Calculated properties

bare Ru(0001), surface Ru atom (bonded to 9 Ru, and to Cl and W of the adsorbate; 0.1 Å above the adsorbate-free surface's top heavy atom; one of 2 alike) beside reacted WCl6 (split into Cl4W (on Ru) and 2 × Cl (on Ru)), coverage 0.99 per nm² by r2SCAN+rVV10 (remark: other products may be lower) => shortest bond length Ru-Ru 2.59 Å, longest bond length Ru-Ru 2.81 Å, bond length Ru-Cl (to the adsorbate) 2.41 Å, bond length Ru-W (to the adsorbate) 2.74 Å